Computed values

| Formula | Symmetry | Theory | Calculated energy gap [eV] |
|---|---|---|---|
| LiCu3 | Pmm2, no. 25 | DFT-HSE06 | 0.0 |